Calculated properties

reaction Al(N(CH3)2)(iPr-amd)* → Al(iPr-amd)* + N(CH3)2* on Al-terminated NiAl(100), iPr-amd: N,N'-diisopropylacetamidinate by optB88-vdW//rev-vdW-DF2 (remark: the same calculation in rev-vdW-DF2 missed its lab check) → ETS − EIS, with the adsorbed reactant as initial state 0.91 eV